{"formula": "tetragonal Cd2 Se4 Sn1", "sg": "I-42m, No. 121", "xc": "HSE06 hybrid DFT", "computed bandgap [eV]": 1.97}
{"formula": "RbBiO2", "sg": "C2/c", "xc": "DFT-LDA", "computed bandgap [eV]": 1.79}